Computed values

crystal	symmetry	case	theory	remark	energy difference ΔE with respect to the unstrained lattice [meV/atom]
SrMgAg₂In₂	P3̄m1, #164	+1% biaxial strain in the (0001) plane	r2SCAN+SOC	doubtful	2.122